DFT results

crystal, symmetry, theory, energy of formation [eV per atom]
LiNb3O8, P21/c, r²SCAN, -2.9